First-principles data

orthorhombic Mg₈Au₃Bi₂ in No. 65, neutral magnesium vacancy defect (11-fold site), 26-atom cell; HSE; electronic density of states near the Fermi level (within about 0.4 eV): 0.274 states/eV per atom
Ba3In2As4 in C2/m, (110) surface, 12.5 Å film; PET-MAD-S 1.6 (machine-learned potential); specific surface energy: 0.50 J/m²
orthorhombic ZrRuGe in No. 62; r²SCAN; computed electronic band gap: 0.00 eV
orthorhombic Ba₄SeTe₃ in No. 65, neutral hydrogen interstitial defect, 32-atom cell, from the pure elements; HSE (remark: doubtful: it includes the strain energy of another functional's geometry); defect formation enthalpy ΔHf: 2.03 eV